Within PET-OMat-S (machine-learned potential), orthorhombic BaCuZn$_{2}$ [Cmcm] is found to have a bulk elastic modulus of 41 GPa.

triclinic CaAsP$_{2}$ [P$\bar{1}$] was studied in GGA-PBEsol (remark: doubtful: it relaxed to a cell whose proportions differ from the given one's by over 8%), where its bulk elastic modulus equals 55 GPa.

Within MACE-MPA-0+D3(BJ) (machine-learned potential), C3H7NO2Te [P212121] (remark: doubtful: it relaxed to a cell whose proportions differ from the given one's by over 8%) is found to have a bulk elastic modulus of 24 GPa.

Within PET-MAD-S 1.6 (machine-learned potential), tetragonal Nb$_{8}$V [I4/mmm] is found to have a bulk elastic modulus of 118 GPa.

Within r2SCAN+D3(BJ), Sn2TeSe6 [P-31m] (on the lattice of Sn2TeS6) is found to have a bulk elastic modulus of 61 GPa.

tetragonal Hf$_{6}$Ga$_{2}$C [P4/mmm] (lattice parameters set to Ti$_{6}$Ga$_{2}$C values) was studied in PET-OMat-S (machine-learned potential), where its bulk elastic modulus equals 262 GPa.

monoclinic C$_{6}$H$_{8}$N$_{2}$O$_{2}$Se [P2$_{1}$/c] was studied in rVV10, where its bulk elastic modulus equals 17 GPa.

BaSrZn6In [P-3m1] (P-3m1 order with 100% unlike pairs) was studied in GGA-PBEsol, where its bulk elastic modulus equals 49 GPa.

Within GGA-PBEsol, orthorhombic Hf$_{4}$C$_{3}$S [Cmmm] is found to have a bulk elastic modulus of 224 GPa.

cubic Ba$_{2}$LaCoO$_{6}$ [Fm$\bar{3}$m] was studied in MACE-MPA-0 (machine-learned potential), where its bulk elastic modulus equals 106 GPa.

Within HSE, monoclinic Sc$_{4}$PbAsTe$_{2}$ [P2/m] is found to have a bulk elastic modulus of 71 GPa.

orthorhombic LaMn$_{2}$Si$_{2}$N [Cmmm] was studied in PET-OMat-S (machine-learned potential), where its bulk elastic modulus equals 129 GPa.

Within r²SCAN, Li4ZrS4 [I-42m] is found to have a bulk elastic modulus of 26 GPa.

Within PET-OMat-S (machine-learned potential), triclinic Zn$_{3}$STe$_{2}$ [P1] is found to have a bulk elastic modulus of 52 GPa.

monoclinic Cs$_{2}$Na$_{3}$Br$_{5}$ [C2/m] was studied in PET-MAD-S 1.6+D3(BJ) (machine-learned potential), where its bulk elastic modulus equals 18 GPa.

orthorhombic CaYCo$_{2}$Si [Imm2] was studied in MACE-MPA-0 (machine-learned potential) (remark: doubtful: it relaxed to a cell whose proportions differ from the given one's by over 8%), where its bulk elastic modulus equals 84 GPa.